Computed values

Calculations on MgNi2P2 in I4/mmm, no. 139 with MACE-MPA-0 (machine-learned potential) yield a ΔHf of -0.53 eV per atom.
Calculations on Sc4CoZnGa2 in R-3m, no. 166 with vdW-DF-cx yield a DOS within ~0.4 eV of EF of 0.595 states/eV per atom, a degree of spin polarisation around EF of 3.11 % and a largest local magnetic moment (spin contribution) of 0.941 μ_B.
With PBEsol, we obtain for a neutral Ta(Hf) center in HfTa2C2 in Immm, no. 71 (35-atom cell, from the pure elements) a formation energy of 0.66 eV.
Calculations on Zr2AlN in C2/m with PET-OMat-S (machine-learned potential) yield a cell volume per atom of 16.6 Å³/atom.